Calculated properties

| Compound | Case | Theory | Remark | Highest harmonic vibrational frequency of the defect atoms (host fixed) [1/cm] | net charge on that Cl (Bader partitioning) [e] |
|---|---|---|---|---|---|
| Cl on O's site in amorphous In-Ga oxide (In:Ga = 1:1) | charge +1, as a chloride ion, with Cl bonded to Ga at 2.25 Å, In at 2.61 Å | r²SCAN | a learned potential made the glass | 319 | -0.65 |
| chlorine substituting for oxygen in amorphous indium gallium zinc oxide (In:Ga:Zn = 2:2:1) | charge +1, as a chloride ion, with Cl bonded to Ga at 2.28 Å, In at 2.69 Å | r²SCAN | a learned potential made the glass | 277 | -0.65 |